DFT results

Formula  Case  Functional  Remark  Energy change per H on filling the vacancy from H2 gas (negative if energy is released), charge state 0 when empty and +1 when filled, E_F = E_C [eV]  Energy change per H on filling the vacancy from H2 gas (negative if energy is released), charge state +2 when empty and +1 when filled, E_F = E_C [eV]
single H trapped at an O vacancy in amorphous In–Hf–O with an In:Hf cation ratio of 5:1  average over 3 sites with 3 In around the site  HSE06  a learned potential made the glass; not checked against measurements  -0.29  -0.32